Calculated properties

Compound; Space group; System; Theory; Remark; Result
La2Ni3Pd4; Fmmm; on the lattice of La2Pt3Pd4; DFT (PBEsol); -; DOS within ~0.2 eV of EF 0.951 states/eV per atom
Ru3Pt; Imm2; +1.5% shear strain between [100] and [010]; DFT (PBEsol); -; "DOS within ~0.2 eV of EF 1.060 states/eV per atom; mean Fermi speed 3.925 10⁵ m/s; total energy per atom referenced to zero strain 1.162 meV atom⁻¹; shear stress 1.822 GPa"
Fe9Ge; C2/m; +2.4% uniaxial strain along [001]; DFT (PBEsol); doubtful; DOS within ~0.2 eV of EF 0.807 states/eV per atom
Sr2Au3Ag4; Fmmm; +1.5% uniaxial strain along [001], other dimensions held; r2SCAN+SOC; -; DOS within ~0.2 eV of EF 0.345 states/eV per atom
BaSrMg2Si2; P4mm; -2.4% uniaxial strain along [100]; BEEF-vdW; -; "DOS within ~0.2 eV of EF 0.084 states/eV per atom; total energy per atom referenced to zero strain 3.784 meV atom⁻¹; σ (uniaxial, tension positive) -1.865 GPa"
Sr2AuZn; P21/m; on the lattice of Sr2RhZn; DFT-LDA; -; DOS within ~0.2 eV of EF 0.571 states/eV per atom
TiRh2Al5; Cm; -; TM; -; DOS within ~0.2 eV of EF 0.514 states/eV per atom
PdIn2F5; P4/mmm; -; OFR2; -; DOS within ~0.2 eV of EF 0.066 states/eV per atom